Q: What does DFT-r2SCAN give for substitutional Cu at the Ir site of the Σ5 (310)[001] symmetric tilt grain boundary in CsCl-type IrAl (most stable site, one solute atom per 0.85 nm²)?
A: The smallest Cu-Al spacing around the Cu solute is 2.48 Å, the smallest Cu-Ir spacing around the Cu solute is 2.54 Å, the Bader charge of the Cu solute is -0.48 e and the Voronoi volume V$_{V}$ of solute Cu is 14.3 Å^3.

Task: estimate the DFT-r2SCAN result for Cu_Sc at the Σ11 (113)[1$\bar{1}$0] symmetric tilt boundary in L1_2-ordered Al$_{3}$Sc (most stable site, one solute atom per 1.11 nm²).
Answer: smallest Cu-Al spacing around the Cu solute 2.41 Å, smallest Cu-Sc spacing around the Cu solute 2.87 Å, Bader charge of the Cu solute -1.29 e and Voronoi volume V$_{V}$ of solute Cu 16.1 Å^3